Calculated properties

Compound & Space group & Case & Theory & Remark & Result \\
\hline
(001) rutile-type WO$_2$ surface & - & 9.3 Å thick layer & GGA-PBEsol & - & computed VBM–CBM gap 0.00 eV \\
Ge1 In1 Mo1 S8 Y1 & I$\bar{4}$m2, no. 119 & - & GGA-PBE & doubtful & DOS within ~0.4 eV of E$_F$ 0.277 states/eV per atom \\